Calculated properties

| Compound | Case | Functional | Remark | Result |
|---|---|---|---|---|
| gaseous Mo(NtBu)(NH2) | name: amido(tert-butylimido)molybdenum | binary-encounter-Bethe (BEB) theory on G0W0 levels//ωB97X-D3(BJ) | not checked against measurements | electron-impact TICS at 8 eV 0.0989 Å²; electron-impact TICS at 10 eV 0.901 Å²; electron-impact TICS at 12 eV 2.22 Å²; electron-impact TICS at 15 eV 5.00 Å²; electron-impact TICS at 20 eV 10.2 Å²; electron-impact TICS at 30 eV 17.2 Å² |
| gaseous WCp | name: (cyclopentadienyl)tungsten | binary-encounter-Bethe (BEB) theory on Hartree-Fock orbitals with an ωB97M-V threshold | not checked against measurements; a ground state's spin is unsure; a structure keeps a stray imaginary mode | electron-impact TICS at 8 eV 1.01 Å² |
| gaseous NiMe2(cod) | name: (1,5-cyclooctadiene)dimethylnickel | binary-encounter-Bethe (BEB) theory on Hartree-Fock orbitals with an ωB97M-V threshold | not checked against measurements; its ionization threshold is unsure | electron-impact TICS at 8 eV 0.0981 Å²; electron-impact TICS at 10 eV 0.669 Å²; electron-impact TICS at 12 eV 1.55 Å²; electron-impact TICS at 15 eV 3.88 Å²; electron-impact TICS at 20 eV 8.86 Å²; electron-impact TICS at 30 eV 17.0 Å² |
| gaseous Co(CO)2(NO)(py) | name: dicarbonyl(nitrosyl)(pyridine)cobalt | binary-encounter-Bethe (BEB) theory on Hartree-Fock orbitals with an ωB97M-V threshold | not checked against measurements; its ionization threshold is unsure; spin-contaminated | electron-impact TICS at 8 eV 0.195 Å²; electron-impact TICS at 10 eV 0.605 Å²; electron-impact TICS at 12 eV 1.17 Å²; electron-impact TICS at 15 eV 2.49 Å²; electron-impact TICS at 20 eV 5.60 Å²; electron-impact TICS at 30 eV 12.0 Å² |